Nb3MoS7Se (space group R3m)
functional: GAM
average DOS within approximately ±0.4 eV of the Fermi level: 0.569 states/eV per atom

Zr4Ir4FeCoNi2Al4 (space group I-42m)
functional: PET-OMat-S (machine-learned potential)
vt (polycrystal): 2.225 km/s
Debye temperature ΘD from the average sound velocity: 301.3 K

Ti3TaNb3C7 (space group R3m)
functional: PBEsol
average DOS within approximately ±0.4 eV of the Fermi level: 0.302 states/eV per atom

LaPt2PdSi2(11-20) surface (space group P-3m1), 10.5 Å film
functional: PBEsol
calculated band gap: 0.0 eV

Ti3Ag4 (space group I4/mmm), neutral vacancy on the silver sublattice (V(Ag)) (next to 8 Ag and 6 Ti), 35-atom cell
functional: r2SCAN
average DOS within approximately ±0.4 eV of the Fermi level: 0.595 states/eV per atom
spin polarization P close to the Fermi level: 5.62 %
total spin magnetic moment of the cell: 4.111 μ_B
highest spin moment of any atom: 0.815 μ_B

Cu2HgGeSTe3(010) surface (space group Cm), 8.5 Å film
functional: PBEsol
calculated Eg^dir: 0.954 eV

Pd2NiAu (space group R-3m)
functional: AM05
net spin moment: 0.3 μB per atom

lithium zirconium oxide(010) surface (space group Cmmm), 4.7 Å film
functional: HSE06
surface energy σ: 0.6 J m⁻²

Hf4Ti2CN5 (space group P1), neutral Hf vacancy (site 2 of 4), 24-atom cell, from the pure elements
functional: HSE06
remark: doubtful: it includes the strain energy of another functional's geometry
formation energy E_f: 3.0 eV

Y2PdAg (space group P4/mmm)
functional: r2SCAN
lattice constant a: 3.548 angstrom
unit-cell edge length c: 7.186 angstrom

ordered GeS0.5Te0.5 (space group Pmc2_1), 2D form, 1 layer
functional: rVV10
ionization energy: 4.6 eV

ordered Zr0.375Ti0.625N (space group F222), boron dopant on a nitrogen site (B(N)) (site 2 of 5), 1 in 16
functional: LDA
remark: doubtful: it includes the strain energy of another functional's geometry
substitutional energy: 3.3 eV

CoPt3 (space group Pm-3m), Ni substituting for Co, 1 in 8
functional: MACE-MPA-0 (machine-learned potential)
substitutional energy: -0.1 eV

roquesite (copper indium disulfide)
functional: r2SCAN+D3(BJ)
calculated widest band gap in the vicinity of the Fermi level: 0.356 eV
calculated energy gap between occupied and unoccupied states: 0.356 eV
expt.: band gap 1.54 eV (chalcopyrite, 298 K)

LaPd2Al2 (space group P4/nmm)
functional: r2SCAN
average DOS within approximately ±0.4 eV of the Fermi level: 0.664 states/eV per atom

Ti12Zn2AlGa (space group Fm-3)
functional: r2SCAN
calculated band gap: 0.0 eV

Hf2Sn2S3Se5 (space group P3m1), neutral Hf interstitial, 36-atom cell, from the pure elements
functional: HSE06+D3(BJ)
remark: doubtful: it includes the strain energy of another functional's geometry
formation energy E_f: -2.8 eV

TiV2Mo(110) surface (space group F-43m), 8.6 Å film
functional: PBEsol
surface energy σ: 2.4 J m⁻²

RbNa2AcI6 (space group R3), strontium dopant on an actinium site (Sr(Ac)), 1 in 4
functional: r2SCAN
total spin magnetic moment of the cell: 1 μ_B
highest spin moment of any atom: 0.181 μ_B

ordered InTe0.5Se0.5 (space group P-3m1)
functional: evGW0@r2SCAN
calculated band gap: 1.1 eV

InGaSe3 (space group P2_1/m)
functional: PET-OMAD-S+D3(BJ) (machine-learned potential)
formation energy: -0.4 eV per atom

Ti2Mo3 (space group C2/m)
functional: r2SCAN+rVV10
calculated band gap: 0.0 eV

Sn4GeS4Se (space group Cm), neutral vacancy on the tin sublattice (V(Sn)) (site 1 of 4), 30-atom cell, from the pure elements
functional: PET-OMAD-S (machine-learned potential)
formation energy E_f: 0.5 eV

Hf3NbTi2C6 (space group C2/m), neutral niobium-on-hafnium antisite (Nb(Hf)) (site 1 of 2), 24-atom cell
functional: HSEsol
average DOS within approximately ±0.4 eV of the Fermi level: 0.177 states/eV per atom

SrPtZn (space group Pnma)
functional: HSE06
average DOS within approximately ±0.4 eV of the Fermi level: 0.293 states/eV per atom

Pb2CdSnTe4 (space group R3m), neutral vacancy on the lead sublattice (V(Pb)) (site 1 of 2), 32-atom cell, from the pure elements
functional: r2SCAN+rVV10
formation energy E_f: 1.6 eV

A15 Ta3Au (space group Pm-3n)
functional: rMS-RPBEl
average DOS within approximately ±0.4 eV of the Fermi level: 1.105 states/eV per atom

Fr2Cs2CuBr3 (space group Cmmm)
functional: PBEsol
mh* (harmonic average over directions): 1.500 m_e
polycrystalline shear modulus in the Voigt-Reuss-Hill approximation: 5.03 GPa
Young's modulus (Voigt–Reuss–Hill average): 13.07 GPa
highest Gamma-point phonon wavenumber of the calculated cell: 81.52 cm⁻¹
mixing energy relative to Fr4CuBr3 and Cs4CuBr3 in the Cmmm structure: -0.741 meV atom⁻¹
Poisson's ratio (Voigt–Reuss–Hill average): 0.299

LaScGa2(110) surface (space group Fm-3m), 12.5 Å film
functional: r2SCAN
mean distance to the closest neighbouring atom: 3.009 angstrom
distance between the top and bottom atomic planes of the slab: 10.54 angstrom
minimum distance between any two atoms: 2.930 angstrom

Sc8SiAs3Te4 (space group R-3m), chlorine dopant on a tellurium site (Cl(Te)) (site 1 of 2), 1 in 8
functional: HSE06
average DOS within approximately ±0.4 eV of the Fermi level: 0.347 states/eV per atom

Na2SrThTe4 (space group P2/m)
functional: HSE06
lattice constant a: 7.932 angstrom
b lattice parameter: 4.613 angstrom
unit-cell edge length c: 8.019 angstrom

In2F3 (space group C2/m), (010) surface, 6.5 Å film
functional: HSE06
ionization energy: 5.5 eV